Formula; Symmetry; System; Functional; Energy of cleavage [J m-2]
monoclinic Ge1 Se6 Sn2; C2/m; two-dimensional (2D) nanosheet, 1 layer; PBE+D3(BJ); 0.37
monoclinic Cd3 Cl8 Zn1; C2/m; two-dimensional (2D) nanosheet, 2 layers; PBE+D3(BJ); 0.20
monoclinic Ga1 In1 Se2; Pm; two-dimensional (2D) nanosheet, 1 layer; PET-OMat-S+D3(BJ) (machine-learned potential); 0.29
BiTeI; P3m1; sheet, 3 layers; revPBE+D3(BJ); 0.49